Q: What does OFR2 give for substitutional cadmium on the palladium site (Cd_Pd) in tetragonal Cu2PdHf2 [P4/mbm] (1 in every 6 substituted) (remark: doubtful: it includes the strain energy of another functional's geometry)?
A: The substitutional energy is 0.90 eV.

Task: estimate the BEEF-vdW result for substitutional tin on the arsenic site (Sn_As) (site 2 of 4) in triclinic AlGa6As4Sb3 [P1] (1 in every 8 substituted) (remark: doubtful: it includes the strain energy of another functional's geometry).
Answer: substitutional energy 1.12 eV

Task: estimate the MS0 result for substitutional chromium on the tungsten site (Cr_W) in tetragonal WRh2O6 [P4_2/mnm] (1 in every 4 substituted) (remark: doubtful: it includes the strain energy of another functional's geometry).
Answer: substitutional energy 1.21 eV

Q: What does HSE06 give for substitutional hydrogen on the oxygen site (H_O) in anti-ThCr2Si2-type BiLa2O2 (1 in every 10 substituted)?
A: The substitutional energy is 4.22 eV.

Q: What does r2SCAN give for substitutional lithium on the magnesium site (Li_Mg) in orthorhombic Zn2MgS2Te [Imm2] (1 in every 5 substituted)?
A: The substitutional energy is 0.62 eV.

Q: What does PBEsol give for substitutional molybdenum on the vanadium site (Mo_V) in cubic WV [Pm-3m] (1 in every 16 substituted)?
A: The substitutional energy is -0.13 eV.

Q: What does HSE06 give for Co substituting for Pd in BaCa3Pd [I4mm] (1 in 5) (remark: doubtful: it includes the strain energy of another functional's geometry)?
A: The substitutional energy is 3.21 eV.

Q: What does PBEsol give for substitutional hydrogen on the oxygen site (H_O) (next to 2 As and 1 Ru) in tetragonal RuAsO4 [I4_1md] (1 in every 16 substituted)?
A: The substitutional energy is 2.50 eV.